Simulation summary

DFT (PBEsol) gives Mg2LaHgP3 (P63/mmc) an elastic constant C44 of 20.45 GPa, a Poisson's ratio from the Hill-averaged bulk and shear moduli of 0.299, a longitudinal wave speed c_L in a polycrystal of 4.622 km s⁻¹, a polycrystalline shear wave velocity of 2.476 km s⁻¹ and a Debye temperature Θ_D from the average sound velocity of 287.4 K.
MACE-MPA-0 (machine-learned potential) predicts that SrSn5 (P6/mmm) has an elastic constant C44 of 16.82 GPa, a Poisson's ratio from the Hill-averaged bulk and shear moduli of 0.322, a longitudinal wave speed c_L in a polycrystal of 2.943 km s⁻¹, a polycrystalline shear wave velocity of 1.507 km s⁻¹ and a Debye temperature Θ_D from the average sound velocity of 163.7 K.